gaseous Ag(CO)⁻, singlet, in loosely held pieces, anion of: carbonylsilver; ωB97X-D3(BJ); stockholder (Hirshfeld) charge on Ag -0.89 e
gaseous AgCl(C2H4)⁻, doublet, anion of: chloro(ethylene)silver; ωB97X-D3(BJ); stockholder (Hirshfeld) charge on Ag 0.11 e; stockholder (Hirshfeld) charge on Cl -0.58 e; Hirshfeld group charge of the ethene (C2H4) moiety -0.53 e; Ag Hirshfeld spin population 0.16; Cl Hirshfeld spin population 0.01; Hirshfeld spin population on the ethylene ligand 0.83
gaseous AgH, name: silver monohydride; ωB97X-D3(BJ); stockholder (Hirshfeld) charge on Ag 0.16 e; stockholder (Hirshfeld) charge on H -0.16 e
gaseous Ag(O2CH)⁻, doublet, anion of: (formato)silver; ωB97X-D3(BJ); stockholder (Hirshfeld) charge on Ag -0.26 e; Hirshfeld charge on the formato ligand -0.74 e; Ag Hirshfeld spin population 0.94; Hirshfeld spin population on the formato ligand 0.06